Simulation summary

| Formula | Case | Functional | Remark | Result |
|---|---|---|---|---|
| Ruddlesden-Popper Sr3Ti2O7 in which potassium occupies 2 of the Sr sites and tantalum occupies 2 of the Ti sites in each 2-formula-unit cell | lowest arrangement found, stress-free, space group C2 | r2SCAN+rVV10 | not checked against measurements | average bond length at the K sites 2.764 angstrom; shortest bond distance involving potassium 2.576 angstrom; K effective coordination number 8.8; largest deviation of K from its ideal lattice site 0.14 angstrom; average bond length at the Sr sites 2.702 angstrom; shortest bond distance involving strontium 2.513 angstrom |
| perovskite KTaO3 | (001) film at +1% biaxial strain, space group Amm2 | r2SCAN+rVV10 | not checked against measurements | average bond length at the K sites 2.829 angstrom; shortest bond distance involving potassium 2.791 angstrom; K effective coordination number 12.0; largest deviation of K from its ideal lattice site 0.05 angstrom; average bond length at the Ta sites 1.995 angstrom; shortest bond distance involving tantalum 1.952 angstrom |